Computed values

compound, symmetry, case, method, result
orthorhombic Cu2NbTi, Pmm2, at 8 GPa, PBE, longest Nb bond length in the first coordination shell 2.777 Å; volume change -5.309 %
orthorhombic NbTaSb2, Imm2, -, PBEsol, longest Nb bond length in the first coordination shell 2.780 Å
orthorhombic aluminum niobate, Cmmm, +2% biaxial strain in the (001) plane, PBE, longest Nb bond length in the first coordination shell 2.019 Å; strain component in the direction normal to (001) -0.934 %
monoclinic NbTaO5, Pm, -1.5% uniaxial strain along [001], PBE, longest Nb bond length in the first coordination shell 2.262 Å; mean lateral strain ε_lat 0.561 %